Computed values

r²SCAN+D3(BJ) predicts that Ga7AlS8 (P3m1) (+1% uniaxial strain along [11-20], other dimensions held) has a frequency of the lowest Γ-point optical mode (negative values denote imaginary frequencies) of 15.05 cm-1.
rVV10 predicts that Sn2PtS3Se3 (Cm) (+1% biaxial strain in the (001) plane) has a frequency of the lowest Γ-point optical mode (negative values denote imaginary frequencies) of 52.87 cm-1.
PBEsol predicts that purple plague (AuAl2) (Fm-3m) (-1.5% biaxial strain in the (111) plane, other dimensions held) has a frequency of the lowest Γ-point optical mode (negative values denote imaginary frequencies) of 243.3 cm-1.
PBEsol predicts that MgZnO2 (Pmc21) has a frequency of the lowest Γ-point optical mode (negative values denote imaginary frequencies) of 95.58 cm-1, a mean clamped-ion dielectric constant of 3.764 and a directionally averaged long-wavelength refractive index of 1.940.
PET-OMAD-S (machine-learned potential) gives ordered Na2PtSTe0.5Se0.5 (Cm) a frequency of the lowest Γ-point optical mode (negative values denote imaginary frequencies) of -77.94 cm-1.
SevenNet-l3i5 (machine-learned potential) gives YScZnIn (F-43m) a frequency of the lowest Γ-point optical mode (negative values denote imaginary frequencies) of 65.66 cm-1.
PBEsol gives Zr2Si (I4/mcm) (on the lattice of Zr2Ge) a frequency of the lowest Γ-point optical mode (negative values denote imaginary frequencies) of 140.5 cm-1.
BLYP predicts that KAgSnF6 (P312) has a frequency of the lowest Γ-point optical mode (negative values denote imaginary frequencies) of 38.58 cm-1.